Simulation summary

formula; symmetry; method; remark; ΔHf [eV atom⁻¹]
WMoO6; Pmn21; LDA; doubtful: it includes the strain energy of another functional's geometry; -2.3
Hf2TiS6; C2/m; PBE+D3(BJ); -; -1.6